Calculated properties

Q: What does PET-OMat-S (machine-learned potential) give for Ni₂AuSn₄ in R-3m (pressure: 4 GPa)?
A: The volume is 19.5 Å³ per atom.